Calculations on a neutral Sb_Bi center in Y₄Bi₃Sb [No. 221] (32-atom cell) with DFT-r2SCAN yield a mean radial displacement of the defect's first coordination shell (positive outward) of -0.027 Å and a greatest distance moved by any host atom of 0.027 Å. With r2SCAN+D3(BJ), we obtain for a neutral W vacancy (next to 3 S and 3 Se) in W2Mo3S3Se7 [Cm] (30-atom cell) a mean radial displacement of the defect's first coordination shell (positive outward) of 0.055 Å and a greatest distance moved by any host atom of 0.484 Å. With DFT-PBEsol, we obtain for a neutral In vacancy (site 2 of 3) in In3AlO6 [R3] (40-atom cell) a mean radial displacement of the defect's first coordination shell (positive outward) of 0.169 Å and a greatest distance moved by any host atom of 0.356 Å. With DFT-PBEsol, we obtain for a neutral V_Ge center in GeSi₉ [No. 160] (40-atom cell) a mean radial displacement of the defect's first coordination shell (positive outward) of -0.321 Å and a greatest distance moved by any host atom of 0.509 Å. Calculations on a neutral Nb-on-Sc antisite in ScNbH2 [Pmmm] (32-atom cell) with DFT-PBE yield a mean radial displacement of the defect's first coordination shell (positive outward) of -0.071 Å and a greatest distance moved by any host atom of 0.076 Å. With PBE+D3(BJ), we obtain for a neutral V_O center in α-stannous oxide (32-atom cell) a mean radial displacement of the defect's first coordination shell (positive outward) of -0.045 Å and a greatest distance moved by any host atom of 0.048 Å. With DFT-PBEsol, we obtain for a neutral Hg_Se center in Hg₄SeS₃ [No. 215] (32-atom cell) a mean radial displacement of the defect's first coordination shell (positive outward) of 0.217 Å and a greatest distance moved by any host atom of 0.217 Å. With DFT-PBEsol, we obtain for a neutral V_Ga center in Cu₂GaAlSe₄ [No. 82] (40-atom cell) a mean radial displacement of the defect's first coordination shell (positive outward) of -0.177 Å and a greatest distance moved by any host atom of 0.178 Å. Calculations on a neutral In vacancy (7-fold site) in Pt3In7 [Im-3m] (40-atom cell) with DFT-PBEsol yield a mean radial displacement of the defect's first coordination shell (positive outward) of -0.090 Å and a greatest distance moved by any host atom of 0.364 Å. Calculations on a neutral V_O center (site 4 of 6) in titanium orthosilicate [No. 3] (36-atom cell) with DFT-PBE yield a mean radial displacement of the defect's first coordination shell (positive outward) of -0.330 Å and a greatest distance moved by any host atom of 0.369 Å. With rev-vdW-DF2, we obtain for a neutral S_Pt center in WPtS₃Te [No. 156] (24-atom cell) a mean radial displacement of the defect's first coordination shell (positive outward) of 0.056 Å and a greatest distance moved by any host atom of 0.067 Å. Calculations on a neutral Al vacancy in 2H-CuAlO2 [P63/mmc] (under -2.4% of biaxial strain in the (0001) plane, 32-atom cell) with DFT-PBE yield a mean radial displacement of the defect's first coordination shell (positive outward) of 0.120 Å and a greatest distance moved by any host atom of 0.120 Å. With DFT-PBEsol, we obtain for a neutral V_K center (10-fold site) in K₄ZnP₂ [No. 166] (under +1% of biaxial strain in the (0001) plane, 28-atom cell) a mean radial displacement of the defect's first coordination shell (positive outward) of -0.123 Å and a greatest distance moved by any host atom of 0.410 Å. With DFT-PBEsol, we obtain for a neutral V_Al center (next to 1 As and 3 Sb) in Al₂AsSb [No. 156] (36-atom cell) a mean radial displacement of the defect's first coordination shell (positive outward) of -0.364 Å and a greatest distance moved by any host atom of 0.419 Å. With PBE+D3(BJ), we obtain for a neutral V_Ga center in 2H β-gallium(II) selenide (32-atom cell) a mean radial displacement of the defect's first coordination shell (positive outward) of -0.635 Å and a greatest distance moved by any host atom of 1.673 Å. Calculations on a neutral Ga_Cu center in Cu₂GaInO₄ [No. 164] (32-atom cell) with DFT-PBEsol yield a mean radial displacement of the defect's first coordination shell (positive outward) of 0.032 Å and a greatest distance moved by any host atom of 0.117 Å. Calculations on a neutral V_W center in WMoC₂ [No. 25] (32-atom cell) with DFT-PBEsol yield a mean radial displacement of the defect's first coordination shell (positive outward) of 0.101 Å and a greatest distance moved by any host atom of 0.106 Å. With PBE+D3(BJ), we obtain for a neutral Se vacancy (site 1 of 2) in Ga4Te2SeS [P3m1] (48-atom cell) a mean radial displacement of the defect's first coordination shell (positive outward) of -0.397 Å and a greatest distance moved by any host atom of 0.397 Å. With DFT-PBEsol, we obtain for a neutral V_Y center in Y₂Sc₂InN₅ [No. 12] (30-atom cell) a mean radial displacement of the defect's first coordination shell (positive outward) of 0.152 Å and a greatest distance moved by any host atom of 0.186 Å. With DFT-PBEsol, we obtain for a neutral V_W center in W₂Nb₂AsP₃ [No. 42] (24-atom cell) a mean radial displacement of the defect's first coordination shell (positive outward) of -0.040 Å and a greatest distance moved by any host atom of 0.173 Å. With DFT-PBEsol, we obtain for a neutral V_Mg center (7-fold site) in magnesium antimonide [No. 164] (30-atom cell) a mean radial displacement of the defect's first coordination shell (positive outward) of -0.082 Å and a greatest distance moved by any host atom of 0.260 Å. With DFT-r2SCAN, we obtain for a neutral V_O center (site 1 of 6) in MgZnO₂ [No. 156] (48-atom cell) a mean radial displacement of the defect's first coordination shell (positive outward) of 0.018 Å and a greatest distance moved by any host atom of 0.018 Å. With DFT-PBEsol, we obtain for a neutral V_N center in willemite-II silicon nitride [No. 220] (56-atom cell) a mean radial displacement of the defect's first coordination shell (positive outward) of -0.058 Å and a greatest distance moved by any host atom of 0.100 Å. With r2SCAN+D3(BJ), we obtain for a neutral V_S center in Mo₄SSe₄Te₃ [No. 156] (48-atom cell) a mean radial displacement of the defect's first coordination shell (positive outward) of -0.005 Å and a greatest distance moved by any host atom of 0.104 Å.